DFT results

## Cu2FeAl (space group #225)
WC results
remark: not the ground state
net magnetic moment μ: 0.65 μB/atom

## C14H10Cl4FeO2S7 (space group #2), under an applied pressure of 4 GPa
MACE-MPA-0+D3(BJ) (machine-learned potential) results
remark: without LO-TO splitting
highest phonon wavenumber at q = 0 (without LO–TO splitting): 3137 cm⁻¹

## InAuAs2 (space group C2/m), -0.8% biaxial strain in the (001) plane
vdW-DF2 results
density of electronic states g(E) within roughly 0.2 eV on either side of the Fermi level: 0.245 states/eV per atom
average band velocity magnitude at EF: 8.506 10⁵ m/s

## Co2Pt2Ni3 (space group R-3m), -1.2% uniaxial strain along [1-100]
EAM (force field) results
strain energy per atom: 0.863 meV/atom
axial stress under uniaxial loading (tensile positive): -1.919 GPa

## TiAuF6 (space group Fm-3m), on the lattice of HfAuF6
SOGGA results
density of electronic states g(E) within roughly 0.2 eV on either side of the Fermi level: 0.707 states/eV per atom

## Pb2ZnSn3S6 (space group C2/m)
PBEsol results
50th-percentile optical transition energy: 2.563 eV

## Bi3SbSeTe5 (space group #160), under an applied pressure of 2 GPa
rev-vdW-DF2 results
mean atomic volume: 31.6 Å^3/atom

## ZnHgSSe (space group #10)
PET-OMAD-S (machine-learned potential) results
remark: without LO-TO splitting
highest phonon wavenumber at q = 0 (without LO–TO splitting): 267 cm⁻¹